Formula; Space group; System; Functional; Remark; Result
SrPdAl3; I4mm; (100) slab, 13.0 Å film; PBEsol; -; work function Φ 3.8 eV
KN3; R-3m; (11-20) slab, 8.3 Å film; SCAN+rVV10; doubtful: it includes the strain energy of another functional's geometry; specific surface energy 0.2 J/m2
ordered Mg0.5Hg0.5S; R-3m; (11-20) slab, 7.9 Å film; HSE06; -; IP 6.7 eV
Y3Mn2Ge7; P2/m; point defect v_Ge⁰ (site 3 of 4), 24-atom cell; PBEsol; -; "mean outward NN displacement Δr around the defect -0.051 angstrom; maximum host-atom displacement 0.082 angstrom"
In5S7; C2/m; (110) slab, 10.8 Å film; r2SCAN; -; work function Φ 5.5 eV
Li4BaAs2; R-3m; (11-20) slab, 11.1 Å film; GW (G0W0 from PBEsol); -; theoretical minimum direct energy gap 1.866 eV
In5ScN6; Pmm2; -; GFN1-xTB (tight binding); -; average volume per atom 15 A^3/atom
WMoVSe6; -; point defect Va_Se⁰ (next to 1 V and 2 W) in a sheet, 27-atom cell; BEEF-vdW; doubtful; IP 5.4 eV
ordered In0.75Ga0.25Se0.75S0.25; -; point defect v_Se⁰ (site 3 of 3) in a sheet, 32-atom cell, from the pure elements; PBEsol; -; defect formation energy 1.7 eV
Sr3MnN3; P63/m; -; MACE-MPA-0 (machine-learned potential); -; average volume per atom 19 A^3/atom
NaAgN2O4; Fdd2; (100) slab, 3.8 Å film; HSE06; -; theoretical band-gap energy 4.0 eV
ScPdSi; P31m; neutral Pd vacancy, 27-atom cell; r2SCAN; -; "mean outward NN displacement Δr around the defect -0.010 angstrom; maximum host-atom displacement 0.126 angstrom"